Crystal & Symmetry & Theory & Result \\
\hline
La$_2$Sc$_2$Sn$_2$O & I4/mmm & r²SCAN & compression modulus 75 GPa \\
KBiSnI6 & P312 & r2SCAN+rVV10 & I quadrupolar coupling constant C$_Q$ (absolute value) 522 MHz; max. NQR freq. (I) 143 MHz \\
CaCuAuSi$_2$ & I$\bar{4}$m2 & r²SCAN & average imaginary part of the interband relative permittivity (800–2500 nm) 18 \\
La$_4$AsTeSe$_2$ & P2/m & r2SCAN+rVV10 & La-5d N(E$_F$) per eV per La atom 0.67; La-4f N(E$_F$) per eV per La atom 0.14; As-4s N(E$_F$) per eV per As atom 0.002; As-4p N(E$_F$) per eV per As atom 0.069; Te-5s N(E$_F$) per eV per Te atom 0.001; Te-5p N(E$_F$) per eV per Te atom 0.068 \\